Q: What does r²SCAN give for the cubic Mn₂VGa(110) surface (space group Fm3̄m, #225)?
A: The O adsorption energy (r2SCAN) is -2.13 eV, the C adsorption energy (r2SCAN) is 1.51 eV and the r2SCAN-calculated ΔΔE_ads(C − O) is 3.64 eV.

Task: estimate the r²SCAN result for orthorhombic CeRhCd (space group Cmcm, #63).
Answer: formation energy from the elements -0.64 eV per atom

Q: What does r²SCAN give for the rhombohedral Li₄CdO₃(101̄7) surface (space group R3̄m, #166)?
A: The specific surface energy is 0.83 J/m2.

Task: estimate the r2SCAN+rVV10 result for tetragonal Hf₂TcIn (space group P4/mmm, #123).
Answer: calculated band gap 0.00 eV

Task: estimate the r2SCAN+U+rVV10 result for the (10-10) surface of Ni3Si2O5(OH)4 (space group P31m).
Answer: specific surface energy 2.01 J/m2

Task: estimate the r²SCAN result for hexagonal Ca₆GaN₅ (space group P6₃/mcm, #193).
Answer: B0 79 GPa

Q: What does r²SCAN give for triclinic Sr₈RhPa₃F₄₄ (space group P1, #1)?
A: The mass density is 4.32 g cm⁻³, the decomposition energy ΔEd (compound minus competing phases) is 51 meV atom⁻¹ and the E_coh is 4.65 eV per atom.

Q: What does r2SCAN+rVV10 give for orthorhombic La₂Cu₂Al (space group Immm, #71)?
A: The magnetic moment per atom is 0.00 μB/atom.

Task: estimate the r2SCAN+rVV10 result for Pb8Te (space group I4/mmm).
Answer: elongation of the equilibrium morphology 1.05, flatness of the equilibrium crystal shape 1, average surface energy γ_avg of the Wulff particle 0.44 J/m2, 5 nm particle formation energy 0.091 eV per atom, particle sphericity from the Wulff construction 0.98 and area fraction of {001} facets in the Wulff shape 1.2 %

Q: What does r²SCAN give for tetragonal Pd₅ZnSe (space group P4/mmm, #123)?
A: The mass density is 10.25 g cm⁻³, the decomposition energy ΔEd (compound minus competing phases) is -15 meV atom⁻¹, the E_coh is 3.83 eV per atom and the N(EF) is 0.25 per eV per atom.

Q: What does r2SCAN+U give for triclinic Rb₇Na₄AgCe₄F₂₄ (space group P1, #1)?
A: The formation energy from the elements is -3.43 eV per atom.

Q: What does r²SCAN give for hexagonal Ti₂NiAl₃ (space group P6₃/mmc, #194)?
A: The transport spin polarization (negative if minority spins dominate) is -18 %, the min. plasma freq. over all directions is 2.11 eV, the largest principal value of the plasma frequency tensor is 3.07 eV, the resistivity scaling figure of merit ρ0 × λ is 22.3 10⁻¹⁶ Ω m², the ρλ along the best axis is 15.9 10⁻¹⁶ Ω m² and the (ρλ)_max (worst axis) is 27.8 10⁻¹⁶ Ω m².